Task: estimate the RPBE on rescaled r2SCAN geometries result for the V_Al–H complex in cubic Al1 Os1 [Pm3̄m] (H with 1 Os and 3 Al neighbors, one Os having left its site to become an antisite on the Al sublattice, including vacancy formation, H and Al chemical potentials from gaseous H₂ and pure Al) (remark: not checked against measurements).
Answer: solution energy without ZPE correction 2.72 eV and dissolution energy with r2SCAN zero-point correction 2.80 eV